{"formula": "Sr2HfTiO6", "sg": "I4/m", "case": "+2.4% biaxial strain in the (110) plane, other dimensions held", "xc": "PET-MAD-S 1.6 (machine-learned potential)", "strain-induced change in total energy [meV atom⁻¹]": 18.50, "avg. in-plane stress (+ = tension) [GPa]": 9.091}